Computed values

trigonal AlNbCN(11$\bar{2}$0) surface (P3m1, no. 156), 6.4 Å thick film; HSE06 (remark: doubtful: it includes the strain energy of another functional's geometry); surface energy σ: 1.48 J/m²